First-principles data

According to optB88-vdW, Pt₃Ti₂Se₁₀ in P-3m1, No. 164 (+2.4% (0001) biaxial strain) (remark: doubtful) has an average DOS within approximately ±0.4 eV of the Fermi level of 0.318 states/eV per atom.
At the r2SCAN level, CuPb₂Tl₂O₆ in I4/mmm, No. 139 shows an average DOS within approximately ±0.4 eV of the Fermi level of 0.086 states/eV per atom.
At the PBEsol level, Mo₄WTa₃N₄ in P4mm, No. 99 (-1.5% (001) biaxial strain) shows an average DOS within approximately ±0.4 eV of the Fermi level of 0.305 states/eV per atom and a mean in-plane stress σ∥ (positive = tensile) of -10.00 GPa.
At the PBEsol level, Pt4GeSi3 in Cmc21 shows an average DOS within approximately ±0.4 eV of the Fermi level of 0.254 states/eV per atom.
According to PBE+D3(BJ), TaPt3Se8 in P2/m (+1.2% biaxial strain in the (100) plane) (remark: doubtful: the average over energy may be far from the value at the Fermi level itself, and can even change the other way) has an average DOS within approximately ±0.4 eV of the Fermi level of 0.372 states/eV per atom.
According to PBEsol, Mn₅HgSe₂Te₄ in P3m1, No. 156 (remark: doubtful) has an average DOS within approximately ±0.4 eV of the Fermi level of 0.397 states/eV per atom and a near-EF spin polarization of -32.50 %.
According to rev-vdW-DF2, Al₃B₅As₈ in Pm, No. 6 (at a pressure of 6 GPa) has an average DOS within approximately ±0.4 eV of the Fermi level of 0.188 states/eV per atom.
At the PBEsol level, Hf3CN2 in C2/m (C2/m order with 50% unlike pairs) shows an average DOS within approximately ±0.4 eV of the Fermi level of 0.251 states/eV per atom.
At the LDA level, magnetite (iron(II,III) oxide) (remark: not the ground state) shows an average DOS within approximately ±0.4 eV of the Fermi level of 1.046 states/eV per atom, a near-EF spin polarization of -26.15 % and a largest on-site spin moment of 3.457 μ_B. Experimentally, Fe3O4 (Fd-3m) has an ordered moment of 3.82 μB (for Fe, A site, polarized neutron diffraction).
According to r2SCAN, Hf2MnCo in P4/mmm (P4/mmm order with 33% unlike pairs) has an average DOS within approximately ±0.4 eV of the Fermi level of 0.536 states/eV per atom.
According to LDA, Co₈Ta₃Ti in P3m1, No. 156 (+1.5% [0001] uniaxial strain, lateral dimensions fixed) has an average DOS within approximately ±0.4 eV of the Fermi level of 1.413 states/eV per atom, a strain energy Es of 3.581 meV/atom and a stress along the uniaxial loading direction (positive for tension) of 6.729 GPa.
At the PW91 level, CrTiO₄ in Pmn2₁, No. 31 shows an average DOS within approximately ±0.4 eV of the Fermi level of 0.200 states/eV per atom, a near-EF spin polarization of 99.44 % and a largest on-site spin moment of 1.994 μ_B.
At the PBE level, HfMoN2 in P3m1 shows an average DOS within approximately ±0.4 eV of the Fermi level of 0.366 states/eV per atom.
At the PBEsol level, Fe5ZnO8 in F-43m (+0.5% uniaxial strain along [111]) (remark: not the ground state) shows an average DOS within approximately ±0.4 eV of the Fermi level of 0.752 states/eV per atom, a near-EF spin polarization of -94.43 %, a largest on-site spin moment of 3.366 μ_B, a strain energy Es of 0.054 meV/atom and a stress along the uniaxial loading direction (positive for tension) of 0.534 GPa.
At the LAK level, BiPd in Cmc21 shows an average DOS within approximately ±0.4 eV of the Fermi level of 0.443 states/eV per atom.
According to rVV10, Ta₂WNbS₃Te₃Se₂ in P3m1, No. 156 (-2% (0001) biaxial strain) has an average DOS within approximately ±0.4 eV of the Fermi level of 0.671 states/eV per atom, a strain energy Es of 10.41 meV/atom and a mean in-plane stress σ∥ (positive = tensile) of -3.553 GPa.